Computed values

HfTiO4 in C2/m, (001) surface, 21.7 Å film by PBE (remark: doubtful: it includes the strain energy of another functional's geometry) → γ_surf 0.82 J m⁻²
PbMg(100) surface in Pmma, 13.3 Å slab by r2SCAN (remark: doubtful: it includes the strain energy of another functional's geometry) → γ_surf 0.38 J m⁻²
MgTiNi2Bi2 in R3m, (11-20) surface, 8.6 Å film by PBEsol → γ_surf 1.20 J m⁻²
CdS(11-20) surface in P63/mmc, 11.5 Å slab by LDA (remark: doubtful: it includes the strain energy of another functional's geometry) → γ_surf 0.66 J m⁻²
CoMnV2Sb2(11-20) surface in R3m, 8.3 Å slab by r2SCAN (remark: doubtful: it includes the strain energy of another functional's geometry) → γ_surf 1.94 J m⁻²
LuLaCO(11-20) surface in R3m, 7.1 Å slab by MACE-MPA-0 (machine-learned potential) → γ_surf 1.15 J m⁻²
VNbO5(010) surface in Cm, 5.5 Å slab by PBE (remark: doubtful: it includes the strain energy of another functional's geometry) → γ_surf 0.48 J m⁻²
PtRu(11-20) surface in P-6m2, 5.5 Å slab by r2SCAN → γ_surf 2.49 J m⁻²